DFT results

[r²SCAN] RaCu2ThS4 (space group P21, #4): computed band gap = 1.8 eV
[HSE06] Li3NbS4 (space group I-42m, #121): computed band gap = 3.4 eV